PBEsol on HSE06+D3(BJ) geometries predicts that an O dangling bond (backed by one Si) (charge +1; 0.3 Å into the amorphous SiO2 from the interface; nearest its centre are O at 0.0 Å, S at 1.6 Å and Si at 1.7 Å) in a stack of a-SiO2/1L-MoS2 heterostructure (remark: atoms' shifts narrowly missed their lab check; one small model of the interface; atoms move off their sites) has an initial-state Mo 3d binding-energy shift caused by the defect (one atom 3.4 Å from the defect's centre) of 0.49 eV, an initial-state S 2p binding-energy shift caused by the defect (one atom 3.5 Å from the defect's centre) of 0.51 eV, an initial-state S 2p binding-energy shift caused by the defect (one atom 3.6 Å from the defect's centre) of 0.53 eV, an initial-state Mo 3d binding-energy shift caused by the defect (mean over 2 atoms 3.6 Å from the defect's centre) of 0.53 eV, an initial-state S 2p binding-energy shift caused by the defect (mean over 2 atoms 3.7 Å from the defect's centre) of 0.51 eV and an initial-state Si 2p binding-energy shift caused by the defect (one atom 4.1 Å from the defect's centre) of 0.57 eV.